Calculated properties

[HSE06+D3] ScInO3 (R-3): cell volume per atom = 12 Å^3/atom
[r2SCAN+rVV10] LiAlP2S6 (C2): cell volume per atom = 20 Å^3/atom